PET-MAD-S 1.6 (machine-learned potential) run on TaWN2 (P-6m2), -0.75% biaxial strain in the (10-10) plane finished: strain-induced change in total energy = 2.234 meV per atom, mean biaxial stress (tension positive) = -4.525 GPa
PET-OMAD-S+D3(BJ) (machine-learned potential) run on In₃GaTe₂Se₂ (P3m1), +1% biaxial strain parallel to (0001) finished: strain-induced change in total energy = 1.401 meV per atom, mean biaxial stress (tension positive) = 0.749 GPa
rigid-ion Morse (force field) run on MgZnGe₂O₆ (R3), ε_[11-20] = -0.8%, uniaxial finished: strain-induced change in total energy = 0.586 meV per atom, stress along the uniaxial loading direction (positive for tension) = -2.409 GPa
CHGNet 0.3.0 (machine-learned potential) run on zinc-blende ZnS (F-43m), +0.5% biaxial strain parallel to (001) finished: strain-induced change in total energy = 0.139 meV per atom, mean biaxial stress (tension positive) = 0.287 GPa
CHGNet 0.3.0 (machine-learned potential) run on Ba₂Ti₂Fe₂As₄O (I4/mmm), +3.6% biaxial strain parallel to (001) finished: strain-induced change in total energy = 12.48 meV per atom, mean biaxial stress (tension positive) = 2.763 GPa
PET-OMat-S (machine-learned potential) run on Mn3Co3Pt2 (P-4m2), -0.5% uniaxial strain along [001] finished: strain-induced change in total energy = 0.191 meV per atom, stress along the uniaxial loading direction (positive for tension) = -0.945 GPa
GGA-PBEsol run on ZnGeSi₂N₄ (I-4), ε_[001] = -2%, uniaxial finished: strain-induced change in total energy = 1.373 meV per atom, stress along the uniaxial loading direction (positive for tension) = -1.768 GPa
r²SCAN run on CdHg₂Te₃ (C2), ε_[100] = +3%, uniaxial finished: strain-induced change in total energy = 2.665 meV per atom, stress along the uniaxial loading direction (positive for tension) = 0.883 GPa
PBE+D3(BJ) run on Bi2Sb2Se3Te3 (R3m), +1% biaxial strain in the (0001) plane finished: strain-induced change in total energy = 1.383 meV per atom, mean biaxial stress (tension positive) = 0.752 GPa
LDA run on β-tridymite SiO₂ (P6₃/mmc), ε_[11-20] = +2.4%, uniaxial finished: strain-induced change in total energy = 4.339 meV per atom, stress along the uniaxial loading direction (positive for tension) = 3.564 GPa
PET-OMat-S (machine-learned potential) run on In3Ga2Al2P7 (R3m), +2.4% biaxial strain in the (10-10) plane finished: strain-induced change in total energy = 11.19 meV per atom, mean biaxial stress (tension positive) = 3.157 GPa
PET-OMat-S (machine-learned potential) run on Li2MnFeO4 (P2), +0.75% uniaxial strain along [010] finished: strain-induced change in total energy = 0.206 meV per atom, stress along the uniaxial loading direction (positive for tension) = 0.957 GPa